Q: What does r²SCAN+rVV10 give for AlBa2GeP (space group P2_1/m, monoclinic)?
A: The band centre from the valence band top (filled shells, Ge 4p) is -1.27 eV, the electrons per atom (filled shells, P 3p) is 4.7 and the band centre from the valence band top (filled shells, P 3p) is -1.81 eV.

Task: estimate the r²SCAN+rVV10 result for Sn5KBr11 (space group C2/m, monoclinic).
Answer: band centre from the valence band top (filled shells, Br 4p) -2.31 eV